Computed values

F/HfN(100) with 4.9 F atoms nm⁻² adsorbed on the originally clean surface, A = 0.81 nm² per surface cell
functional: r2SCAN+rVV10
remark: r2SCAN+rVV10's magnetism here may be an artefact
nbb,broken per simulation cell: 0

H-terminated Ge(111) (one H per top Ge atom) with 4.8 HCl per nm² adsorbed, A = 1.25 nm² per surface cell
functional: r2SCAN+rVV10
remark: a rebuilt layer, which a real surface needn't reach
nbb,broken per simulation cell: 9

rearranged configuration of F-bearing a-HfO2 after HF adsorption at 6.7 molecules/nm², A = 1.20 nm² per surface cell
functional: r2SCAN+rVV10
remark: a rebuilt layer, which a real surface needn't reach; one patch of a glass that a learned potential made
nbb,broken per simulation cell: 11

GaN(10-10) with NH2 singly capping each uppermost Ga and H singly capping each uppermost N, 1.0 NH2 per nm² of which are substituted by F, A = 0.99 nm² per surface cell
functional: r2SCAN+rVV10
nbb,broken per simulation cell: 0

initially bare Pd(111), after adsorbing 30.5 F per nm², 0.79 nm² cell
functional: r2SCAN+rVV10
remark: a rebuilt layer, which a real surface needn't reach; its electronic state is in doubt; r2SCAN+rVV10's magnetism here may be an artefact
nbb,broken per simulation cell: 53

Ru(10-10) surface carrying 6.5 adsorbed iodine atoms per nm², with no termination before adsorption, A = 0.92 nm² per surface cell
functional: r2SCAN+rVV10
remark: its electronic state is in doubt; r2SCAN+rVV10's magnetism here may be an artefact
nbb,broken per simulation cell: 0

initially bare Si0.5Ge0.5(100), with buckled dimers (p(2×2)), after adsorbing 4.9 Cl per nm², 1.23 nm² cell
functional: r2SCAN+rVV10
remark: one random arrangement of the alloy
nbb,broken per simulation cell: 0

initially bare rutile GeO2(110), after replacing 8.4 O per nm² by S, A = 1.07 nm² per surface cell
functional: r2SCAN+rVV10
remark: a rebuilt layer, which a real surface needn't reach; sensitive to the slab's thickness
nbb,broken per simulation cell: 2

α-quartz SiO2(0001) with 9.7 F per nm², after replacing 0.7 O per nm² by 2 F each, A = 1.44 nm² per surface cell
functional: r2SCAN+rVV10
nbb,broken per simulation cell: 0

H-terminated 4H-SiC(000-1) (one H per top C atom) after adsorption of 4.1 HCl per nm², A = 0.98 nm² per surface cell
functional: r2SCAN+rVV10
remark: a rebuilt layer, which a real surface needn't reach; on the hexagonally stacked one of this polytype's two terraces
nbb,broken per simulation cell: 4

Ir(100) surface carrying 0.9 adsorbed oxygen atoms per nm², with no termination before adsorption, A = 1.18 nm² per surface cell
functional: r2SCAN+rVV10
nbb,broken per simulation cell: 0

hydroxylated α-Al2O3(1-102), with 4.1 terminal OH and 4.1 bridging OH per nm², after adsorbing 0.8 HCl per nm², 1.22 nm² cell
functional: r2SCAN+rVV10
remark: the starting surface has a lower form
nbb,broken per simulation cell: 0